Within one-shot HSE06 on r2SCAN+rVV10 orbitals and geometries, a substrate-free Hf<sub>0.5</sub>Zr<sub>0.5</sub>O<sub>2</sub> film 6 cation layers thick, cut parallel to the (110) plane of the non-polar Pbcn crystal (Miller indices referred to a 5.0 × 5.7 × 5.2 Å cell, alternating Hf and Zr planes, clean surface) (remark: this method missed its lab check; the k-mesh can miss a band edge) is found to have an IP (bulk VBM, average of both sides) of 7.67 eV.
a Pca2_1 HfO<sub>2</sub> (010) slab in vacuum (8 cation layers) (polar axis [001], no adsorbates) was studied in one-shot HSE06 on r2SCAN+rVV10 orbitals and geometries (remark: this method missed its lab check; the k-mesh can miss a band edge), where its IP (bulk VBM, average of both sides) equals 8.58 eV.
Within one-shot HSE06 on r2SCAN+rVV10 orbitals and geometries, a free-standing (100) film of 6 cation layers cut from rutile (P42/mnm) TiO2 (2×2 cell, with 3 H2O taken up on each face per 54 Å² cell) (remark: this method missed its lab check; sensitive to the arrangement of H; the k-mesh can miss a band edge) is found to have an IP (bulk VBM, average of both sides) of 7.20 eV.
Within one-shot HSE06 on r2SCAN+rVV10 orbitals and geometries, a free-standing (112) slab of tetragonal (P42/nmc) ZrO<sub>2</sub> with 10 cation layers (clean slab, indexed to a 3.6 × 3.6 × 5.2 Å bulk cell) (remark: not checked against measurements; the k-mesh can miss a band edge) is found to have an ionisation energy I (mean of top and bottom faces) of 7.07 eV, an electron affinity E<sub>vac</sub> − E<sub>C</sub> (avg. of both sides) of 1.91 eV and a theoretical energy gap (counting any surface states) of 5.2 eV.
Within one-shot HSE06 on r2SCAN+rVV10 orbitals and geometries, a free-standing (101) film of 6 cation layers cut from tetragonal (P42/nmc) HfO2 (indexed on a 3.6 × 3.6 × 5.2 Å cell, bare, doped with 2 Nd for Hf and 1 O vacancy per 45 Å² cell, dopants in the middle layers) (remark: not checked against measurements; includes the doped film's leaving its phase; the k-mesh can miss a band edge; 4f levels left out) is found to have an ionisation energy I measured to the upper of the slab's two vacuum levels of 7.64 eV, an ionization energy (IE) on the side with the lower vacuum energy of 7.18 eV, an electron affinity E<sub>ea</sub> of the termination with the higher vacuum energy of 2.17 eV, an electron affinity of the surface with the lower vacuum level of 1.71 eV and a theoretical energy gap (counting any surface states) of 5.5 eV.
Within one-shot HSE06 on r2SCAN+rVV10 orbitals and geometries, an unsupported w-AlN(0001) film (P6_3mc, 6 cation layers) (2×2 cell, adsorbates: OH⁻ (positive face) and H⁺ (negative face), coverage 3 per 33 Å² on each face) (remark: this method missed its lab check; sensitive to the arrangement of H; the k-mesh can miss a band edge) is found to have an ionisation potential from the bulk valence band maximum at the positively polarised face of 6.43 eV and an ionization energy from the bulk VBM at the negative polar surface of 4.82 eV.